First-principles data

We ran DFT (r2SCAN) on a freestanding sheet of Hf₃S₄Se₆Ti₂ (Cm) (1-layer slab) (remark: doubtful: it includes the strain energy of another functional's geometry) and found that its heat of formation is -1.5 eV/atom.